Simulation summary

Calculations on orthorhombic AlSBr (Pmn2_1, No. 31) (on the lattice of GaSBr) with rVV10 (remark: without LO-TO splitting) yield a highest-frequency Γ mode without LO–TO splitting of 451 cm⁻¹. Calculations on In6As5N (P31m) (+0.5% biaxial strain in the (10-10) plane) with CHGNet 0.3.0+D3(BJ) (machine-learned potential) (remark: without LO-TO splitting) yield a highest-frequency Γ mode without LO–TO splitting of 344 cm⁻¹. Calculations on tetragonal CdGa2GeAs4 (I-42m, No. 121) (on the lattice of CdGa2SnAs4) with MACE-MPA-0 (machine-learned potential) (remark: without LO-TO splitting) yield a highest-frequency Γ mode without LO–TO splitting of 213 cm⁻¹. Calculations on tetragonal InSn (P4/mmm, No. 123) (+2% uniaxial strain along [100]) with optPBE-vdW (remark: doubtful: the k-mesh, or the interpolation on it, may be too coarse; without LO-TO splitting) yield a highest-frequency Γ mode without LO–TO splitting of 81 cm⁻¹. Calculations on tetragonal SrHfPdAs2 (I-4m2, No. 119) (on the lattice of SrHfNiAs2) with PBEsol (remark: without LO-TO splitting) yield a highest-frequency Γ mode without LO–TO splitting of 228 cm⁻¹. With PBEsol, we obtain for orthorhombic Pt2CuZn (Cmmm, No. 65) (remark: without LO-TO splitting) a highest-frequency Γ mode without LO–TO splitting of 238 cm⁻¹. Calculations on Co2CuAl (I4/mmm) with EAM (force field) (remark: without LO-TO splitting) yield a highest-frequency Γ mode without LO–TO splitting of 321 cm⁻¹. With r2SCAN, we obtain for CoPdNi4 (P3m1) (-1.2% uniaxial strain along [11-20]) (remark: without LO-TO splitting) a highest-frequency Γ mode without LO–TO splitting of 288 cm⁻¹. With PBEsol, we obtain for cubic Sn3InO (Pm-3m, No. 221) (+1% biaxial strain in the (001) plane) (remark: without LO-TO splitting) a highest-frequency Γ mode without LO–TO splitting of 90 cm⁻¹. Calculations on SbSe (P-3m1) (on the lattice of SbS) with rVV10 (remark: without LO-TO splitting) yield a highest-frequency Γ mode without LO–TO splitting of 202 cm⁻¹. Calculations on TiAl (P4/mmm) (on the lattice of MnAl) with r2SCAN (remark: without LO-TO splitting) yield a highest-frequency Γ mode without LO–TO splitting of 401 cm⁻¹. Calculations on hexagonal LuCuO2 (P6_3/mmc, No. 194) (-1.5% biaxial strain in the (10-10) plane) with r2SCAN (remark: without LO-TO splitting) yield a highest-frequency Γ mode without LO–TO splitting of 773 cm⁻¹. Calculations on monoclinic SiBr2Cl (C2/m, No. 12) (at 1.5 GPa) with MACE-MPA-0+D3(BJ) (machine-learned potential) (remark: without LO-TO splitting) yield a highest-frequency Γ mode without LO–TO splitting of 609 cm⁻¹. Calculations on tetragonal Zr2As (I4/mmm, No. 139) (+2% uniaxial strain along [001], other dimensions held) with PET-OMAD-S (machine-learned potential) (remark: without LO-TO splitting) yield a highest-frequency Γ mode without LO–TO splitting of 279 cm⁻¹. Calculations on rhombohedral AsSeBr (R3m, No. 160) with rev-vdW-DF2 (remark: without LO-TO splitting) yield a highest-frequency Γ mode without LO–TO splitting of 257 cm⁻¹. With HSE06, we obtain for trigonal IrPt2Al2 (P-3m1, No. 164) (at 20 GPa) (remark: without LO-TO splitting) a highest-frequency Γ mode without LO–TO splitting of 414 cm⁻¹.